Computed values

## Ba2PdAuP2 in P-6m2, at 6 GPa
MS-PBEl results
remark: doubtful: the average over energy may be far from the value at the Fermi level itself, and can even change the other way
electronic density of states near the Fermi level (within about 0.2 eV): 0.184 states/eV per atom

## In2Se in P-3m1, -1.5% biaxial strain in the (11-20) plane
HSEsol results
electronic density of states near the Fermi level (within about 0.2 eV): 0.278 states/eV per atom
Fermi velocity averaged over the Fermi surface: 9.198 10⁵ m/s